When a Si dangling bond (backed by two Si and one O) near the interface of HfSiO4 on Si(001) (0.6 Å into the Si from interface 2, the lower (001) face of Si against HfSiO4, total charge 0, reaction: Si-F + H2O → Si-OH + HF) is calculated with hybrid DFT (HSE06) (remark: one path at one site in one model; not checked against measurements), the relative energy of the initial configuration (zero: neutral passivated defect alone + gaseous H2O) is -0.48 eV, the TS energy vs. isolated neutral passivated site + H2O(g) is 1.45 eV and the final-state energy relative to the isolated neutral passivated site and gas-phase H2O is 0.41 eV.